Q: What does derived from AMSET without the carriers' screening of phonons (r²SCAN's bands fitted to HSE06's, with spin-orbit coupling), and from the phonons' Boltzmann equation (r²SCAN+rVV10) give for rhombohedral LuSbTe3 (R-3m) (temperature: 300)?
A: The maximum p-type thermoelectric figure of merit at 600 K (κL scaled from 300 K) is 0.46.

Q: What does HSE06 give for tetragonal SrPbSe2 (strontium lead selenide) (I41/amd) (carriers: both)?
A: The minimum vertical separation between the two lowest conduction bands near the CBM (HSE06) is 0.00 eV, the minimum vertical separation between the two lowest conduction bands near the CBM (HSE06, up to 5 eV) is 0.00 eV, the smallest principal hole effective mass (HSE06) is 0.19 m_e, the largest eigenvalue of the HSE06 hole effective mass tensor is 4.76 m_e, the hole density-of-states effective mass (HSE06) is 1.61 m_e and the assured hole density-of-states effective mass (HSE06) is 1.61 m_e.

Q: What does AMSET without the carriers' screening of phonons (r²SCAN's bands fitted to HSE06's, with spin-orbit coupling) give for corundum-type In2O3 (R-3c) (temperature: 900, bands: hse06, carriers: electrons, doping: 19)?
A: The Seebeck coefficient calculated with AMSET at 900 K and an electron concentration of 10¹⁹ cm⁻³ is -229 μV/K, the peak n-type thermoelectric power factor S²σ at 900 K from AMSET is 3.1 μW/(cm K²), the (S²σ)_max along the best-performing axis (n-type, T = 900 K, AMSET) is 3.1 μW/(cm K²), the ratio of the maximum n-type power factor along the best axis to the worst-axis power factor at the same carrier concentration (AMSET, 900 K) is 1.0 and the maximum n-type thermoelectric figure of merit at 900 K for an assumed κL is 0.22.

Task: estimate the a learned potential, on a structure that the potential relaxed and DFT didn't result for triclinic LaMo3O6 (lanthanum molybdenum oxide) (P-1).
Answer: volume of the MLFF-optimized structure without DFT optimization 12.77 A^3/atom, MLIP formation energy (MLIP-relaxed structure, no DFT relaxation) -2.377 eV atom⁻¹ and ΔE_MLIP vs. competing phases (MLIP-relaxed, not DFT-relaxed) -25 meV per atom

Q: What does AMSET without the carriers' screening of phonons (r²SCAN's bands fitted to HSE06's, with spin-orbit coupling) give for CaMgSn2Te4 (P4mm) (temperature: 300, bands: hse06, carriers: holes, doping: 19)?
A: The Seebeck coefficient calculated with AMSET at room temperature and a hole concentration of 10¹⁹ cm⁻³ is 209 μV/K.

Q: What does the Boltzmann equation for a metal (on r²SCAN's electron-phonon coupling, with PBEsol's spin-orbit correction) give for trigonal intermetallic Ir3Zn2Al (P-3m1) (spin-orbit: if heavy)?
A: The phonon-limited electrical resistivity at room temperature (r2SCAN, including any spin-orbit correction) is 6.08 micro-ohm cm, the electrical resistivity due to phonon scattering at room temperature in the direction of highest conductivity (r²SCAN plus any spin-orbit coupling correction) is 5.46 micro-ohm cm, the ρ_max/ρ_min over directions (r2SCAN, SOC-corrected where applicable) is 1.44, the electron λ_mfp (300 K, r2SCAN, any SOC correction applied) is 18.0 nm, the Drude relaxation time at room temperature (r2SCAN, with any spin-orbit correction) is 20.0 fs and the r2SCAN resistivity of a square wire of width 8 nm at room temperature, including any spin-orbit correction is 16.8 micro-ohm cm.

Task: estimate the r2SCAN result for an anti-ThCr2Si2-type BiLa2O2(105) slab (remark: perhaps lowered by a distortion).
Answer: γ_surf 0.8 J/m2

Q: What does r²SCAN+rVV10 give for monoclinic Tl2SiTe4 (P21/c)?
A: The density is 6.61 g/cm^3, the E_hull (compound itself excluded from the hull) is -1 meV per atom and the cohesive energy (E_coh) is 3.02 eV atom⁻¹.

Q: What does r²SCAN, for the best-conducting or the mean polarisation give for trigonal BSb3N (P-3)?
A: The lowest plasmon energy for the most conductive or the average polarisation is 12.00 eV.

Q: What does r²SCAN+rVV10 give for Hg7Se2 (P-4m2)?
A: The magnetization M is 0.0 μB per atom.

Q: What does PBEsol give for orthorhombic TiB4 (titanium boride) (Immm)?
A: The magnetization M is 0.0 μB per atom.

Q: What does r²SCAN+rVV10, without spin-orbit coupling, over all directions give for Zn2SiS4 (I-4)?
A: The CBM effective mass is 0.47 m_e.

Task: estimate the r²SCAN+U result for orthorhombic Ti3O4 (titanium oxide) (Pnma).
Answer: cell volume per atom 10 A^3/atom

Task: estimate the r2SCAN result for CdCu2 Laves phase (P63/mmc).
Answer: density 9.28 g/cm^3, cohesive energy (E_coh) 2.95 eV atom⁻¹ and DOS at the Fermi level 0.334 per eV per atom

Task: estimate the r2SCAN result for cubic intermetallic ScPdHg2 (Fm-3m).
Answer: enthalpy of formation -0.5 eV atom⁻¹

Task: estimate the r2SCAN result for a hexagonal intermetallic HfTi3(20-21) slab (P63/mmc).
Answer: γ_surf 2.1 J/m2

Task: estimate the r²SCAN+rVV10 result for a β-As2Te3(0001) slab (R-3m).
Answer: γ_surf 0.1 J/m2

Task: estimate the r2SCAN result for Ca9Sn3O2 (P-3m1).
Answer: density 3.56 g/cm^3, E_hull (compound itself excluded from the hull) 20 meV per atom and cohesive energy (E_coh) 3.88 eV atom⁻¹

Task: estimate the r2SCAN result for Be3Sn2P4Se (P222).
Answer: density 3.99 g/cm^3, E_hull (compound itself excluded from the hull) 17 meV per atom and cohesive energy (E_coh) 3.81 eV atom⁻¹

Q: What does a calculation of effective masses (r²SCAN on HSE06's structure, without spin-orbit coupling) give for monoclinic Mg2Bi4NaO4F9 (C2/c) (remark: or more)?
A: The highest hole effective mass in any crystal direction is 50 m_e.

Q: What does r2SCAN give for Sc2CuN (P4/nmm)?
A: The compression modulus is 134 GPa.

Task: estimate the r2SCAN result for monoclinic ZnCdTeS (Cc).
Answer: lattice thermal conductivity along the most conductive direction at room temperature (BTE, r2SCAN) 6.48 W/mK

Task: estimate the r2SCAN result for monoclinic SiTe2 (P21/c).
Answer: magnetization M 0.0 μB per atom

Q: What does r²SCAN+DMFT at 600 K with no U on the anions give for MgTi2N3 (Immm) (double counting: following, bands: r2scan, kelvin: 600, wavelength: 633)?
A: The PM-phase bandgap Eg in the DMFT calculation of optical spectra is 0.0 eV, the reflectance at a wavelength of 633 nm from dynamical mean-field theory is 15 %, the optical absorption coefficient α at λ = 633 nm (DMFT) is 13.8 per μm, the DMFT optical conductivity integrated up to 0.5 eV, normalized to the band-structure value is 90 %, the α_sol (flat metal surface, DMFT) is 58 % and the DMFT luminous transmittance of a 10 nm thick metallic film is 73 %.

Task: estimate the r2SCAN result for cubic Li4SiSb3 (Im-3m).
Answer: magnetization M 0.0 μB per atom

Task: estimate the r2SCAN result for orthorhombic intermetallic Ta2NbRu3 (Pmma).
Answer: spin polarization of the current (negative for minority spin) 0.00 %, ħω_p (minimum over directions) 2.60 eV, largest principal value of the plasma frequency tensor 5.05 eV, bulk resistivity times mean free path, ρ0λ 13.1 10⁻¹⁶ Ω m², resistivity times electron mean free path along the axis where the product is smallest 9.8 10⁻¹⁶ Ω m² and highest ρλ among the transport axes 33.3 10⁻¹⁶ Ω m²

Task: estimate the strained cells' levels (r²SCAN, without spin-orbit coupling) result for tetragonal CdSbP (P4122) (temperature: 600, bands: hse06, carriers: electrons, doping: 19).
Answer: deformation potential constant E1 for electrons 3.4 eV

Q: What does r²SCAN+U give for monoclinic VCaP4O12 (C2/c)?
A: The density is 2.85 g/cm^3 and the E_hull (compound itself excluded from the hull) is 10 meV per atom.

Q: What does DD-r²SCANH give for orthorhombic MgKPO4 (Pna21)?
A: The excess of the smallest direct bandgap over the fundamental bandgap at the DD-r2SCANH level is 0.00 eV.

Task: estimate the r2SCAN result for the (010) surface of RaZnCl2F2 (Cmc21).
Answer: IP 7.4 eV

Q: What does r2SCAN give for cubic Nb6InSb (niobium indium antimonide) (Pm-3) (remark: the magnetic order is undecided)?
A: The largest local moment is 0.05 μ_B, the saturation magnetization is 0.05 T, the magnitude of the spin polarization at the Fermi level is 4 % and the energy gain of the FM state over the most stable alternative spin configuration is 1 meV per magnetic atom.

Task: estimate the r²SCAN+rVV10 result for tetragonal KSrP (potassium strontium phosphide) (P4/nmm).
Answer: modulus of rigidity 6 GPa and elastic modulus (E) 17 GPa